Computed values

formula & symmetry & case & theory & result \\
\hline
ZnGeSe3 & C222 & - & r2SCAN+rVV10 & bulk modulus B0 43 GPa \\
BiTh3Te2 & P4/mmm & spin-orbit: if heavy & the Boltzmann equation for a metal (on r2SCAN's electron-phonon coupling, with PBEsol's spin-orbit correction) & phonon-limited electrical resistivity at room temperature 27.57 micro-ohm cm; ρph(300 K) along the best-conducting direction (r2SCAN, SOC-corrected where applicable) 25.18 micro-ohm cm; resistivity along the most resistive direction divided by that along the least resistive (r²SCAN, any spin-orbit correction included) 1.35; r2SCAN electron mean free path at room temperature, including any spin-orbit correction 9.2 nm; Drude momentum relaxation time of electrons at room temperature in r2SCAN, with any spin-orbit coupling correction included 14.2 fs; electrical resistivity of a square nanowire 8 nm wide at room temperature (r2SCAN, with any SOC correction) 39.0 micro-ohm cm \\